Calculated properties

We ran r2SCAN+rVV10 on ZnSi<sub>2</sub>Bi<sub>2</sub> (space group #141) and found that its net magnetic moment is 0.00 μB per atom.